When Zn<sub>4</sub>S<sub>2</sub>SeTe (P3m1) (+3% axial strain in the [0001] direction) is calculated with PET-OMat-S (machine-learned potential), the cell volume per atom is 24 Å3/atom. When Ta2NbCrN4 (P3m1) (-2.25% biaxial strain in the (11-20) plane) is calculated with DFT-PBE, the cell volume per atom is 12 Å3/atom.